a-InGaZnO4 at a low density of 4.75 g/cm³, Ga atom (with a share of the trapped electrons; neighbours O at 1.77, 1.83 and 1.84 Å; nearest metal Zn at 2.75 Å; 1.71 Å from the defect) at an O vacancy (charge 0; the missing O was bonded to 1 In, 1 Ga and 1 Zn; nearest metals In at 1.6 Å, Ga at 1.7 Å, Zn at 1.8 Å, In at 3.7 Å and Zn at 4.0 Å) by HSE06 on r²SCAN geometries (remark: such values missed their lab check; a learned potential made the glass; the sign means little, as η is near 1) → quadrupole coupling C_Q of ⁷¹Ga -24.8 MHz, field-gradient asymmetry η 0.93